First-principles data

DFT-PBEsol predicts that orthorhombic ordered Sn0.25Si0.75O2 (Immm) has a lattice constant a of 5.661 Å, a unit-cell parameter b of 6.058 Å, a c-axis length of 6.256 Å, a D_calc of 5.123 g/cc, an average nearest-neighbor distance ⟨dNN⟩ of 1.804 Å and a minimum first-shell distance around Si of 1.761 Å.
DFT-r2SCAN gives trigonal Hf2VN3 (P-3m1) (-1.2% biaxial strain in the (11-20) plane) a lattice constant a of 3.130 Å, a c-axis length of 14.73 Å, a D_calc of 11.80 g/cc, an average nearest-neighbor distance ⟨dNN⟩ of 2.151 Å, a minimum first-shell distance around V of 2.025 Å and a longest V bond length in the first coordination shell of 2.287 Å.
PBE+D3(BJ) gives trigonal ordered In0.75Ga0.25Se (P3m1) (+0.75% uniaxial strain along [1-100]) a lattice constant a of 3.982 Å, a c-axis length of 16.57 Å, a D_calc of 5.352 g/cc, an average nearest-neighbor distance ⟨dNN⟩ of 2.617 Å, a minimum first-shell distance around Ga of 2.539 Å and a longest Ga bond length in the first coordination shell of 2.627 Å.
DFT-PBEsol gives monoclinic Si4C3Ge (Pm) (-1% biaxial strain in the (001) plane) a lattice constant a of 5.354 Å, a unit-cell parameter b of 3.155 Å, a c-axis length of 5.834 Å, a D_calc of 3.725 g/cc, an average nearest-neighbor distance ⟨dNN⟩ of 1.942 Å and a minimum first-shell distance around Si of 1.849 Å.
DFT-PBEsol gives monoclinic In3Ag5O4 (C2/m) (at 6 GPa) a lattice constant a of 9.944 Å, a unit-cell parameter b of 6.138 Å, a c-axis length of 7.524 Å, a D_calc of 7.711 g/cc, an average nearest-neighbor distance ⟨dNN⟩ of 2.237 Å and a minimum first-shell distance around O of 2.070 Å.
DFT-r2SCAN gives tetragonal Ta3W3N4 (P4mm) a lattice constant a of 3.030 Å, a c-axis length of 12.73 Å, a D_calc of 16.34 g/cc, an average nearest-neighbor distance ⟨dNN⟩ of 2.188 Å, a minimum first-shell distance around W of 2.177 Å and a longest W bond length in the first coordination shell of 2.284 Å.
DFT-PBEsol gives rhombohedral Mg2TiGeO6 (R3) (+1.6% uniaxial strain along [0001]) a lattice constant a of 5.001 Å, a c-axis length of 13.98 Å, a D_calc of 4.359 g/cc, an average nearest-neighbor distance ⟨dNN⟩ of 1.905 Å, a minimum first-shell distance around Ge of 1.855 Å and a longest Ge bond length in the first coordination shell of 1.998 Å.
DFT-PBE gives orthorhombic HfZr2Ta3N6 (Pmm2) (-0.5% biaxial strain in the (010) plane) a lattice constant a of 3.156 Å, a unit-cell parameter b of 4.502 Å, a c-axis length of 9.513 Å, a D_calc of 12.14 g/cc, an average nearest-neighbor distance ⟨dNN⟩ of 2.219 Å and a minimum first-shell distance around Ta of 2.179 Å.
DFT-PBEsol gives hexagonal MgScPtSi (P63mc) a lattice constant a of 4.306 Å, a c-axis length of 8.622 Å, a D_calc of 7.015 g/cc, an average nearest-neighbor distance ⟨dNN⟩ of 2.653 Å, a minimum first-shell distance around Pt of 2.486 Å and a longest Pt bond length in the first coordination shell of 2.486 Å.
DFT-PBEsol predicts that InAgBr2 (R3m) has a lattice constant a of 4.357 Å, a c-axis length of 25.74 Å, a D_calc of 4.502 g/cc, an average nearest-neighbor distance ⟨dNN⟩ of 2.754 Å, a minimum first-shell distance around Ag of 2.641 Å and a longest Ag bond length in the first coordination shell of 2.692 Å.
PBE+D3(BJ) gives InGaSeTe (P-3m1) a lattice constant a of 4.034 Å, a c-axis length of 16.69 Å, a D_calc of 5.522 g/cc and an average nearest-neighbor distance ⟨dNN⟩ of 2.633 Å.
DFT-PBEsol predicts that rhombohedral CeHf (R-3m) has a lattice constant a of 3.171 Å, a c-axis length of 16.14 Å, a D_calc of 11.29 g/cc and an average nearest-neighbor distance ⟨dNN⟩ of 3.171 Å.
r2SCAN+D3(BJ) gives AsGaSe2Te (R3m) a lattice constant a of 3.860 Å, a c-axis length of 28.18 Å, a D_calc of 5.894 g/cc and an average nearest-neighbor distance ⟨dNN⟩ of 2.671 Å.
DFT-PBE predicts that tetragonal Ti4CrAs (P4/mcc) has a lattice constant a of 6.045 Å and a c-axis length of 5.340 Å.
DFT-PBEsol gives monoclinic HfNb2MoN4 (P2/m) a lattice constant a of 5.037 Å, a unit-cell parameter b of 2.925 Å, a c-axis length of 5.777 Å, a D_calc of 10.07 g/cc, an average nearest-neighbor distance ⟨dNN⟩ of 2.204 Å and a conventional-cell β of 90.08 degrees.
DFT-PBEsol gives Zn4S2SeTe (P3m1) (+4.5% uniaxial strain along [0001]) a lattice constant a of 3.915 Å, a c-axis length of 13.58 Å, a D_calc of 4.902 g/cc, an average nearest-neighbor distance ⟨dNN⟩ of 2.420 Å, a minimum first-shell distance around Zn of 2.370 Å and a longest Zn bond length in the first coordination shell of 2.691 Å.